DFT results

At the PET-MAD-S 1.6 (machine-learned potential) level, CsRbSe (F-43m, #216) shows a Hill shear modulus of 5.14 GPa, an isotropic Young's modulus in the Voigt–Reuss–Hill (VRH) scheme of 13.69 GPa, an elastic stiffness constant C11 of 23.70 GPa, an elastic stiffness constant C12 of 8.53 GPa, an elastic stiffness constant C44 of 3.94 GPa and a Poisson's ratio from the Hill-averaged bulk and shear moduli of 0.332.